When MgZnNBr (Pna2$_{1}$) is calculated with r2SCAN, the d$_{h}$ is 11.5 pC/N, the minimum principal converse piezoelectric coefficient d with the field along the polar axis is -5.2 pC/N, the highest piezoelectric charge constant in shear is 12.4 pC/N and the highest piezoelectric coupling k² for thickness-shear vibration is 3.5 %.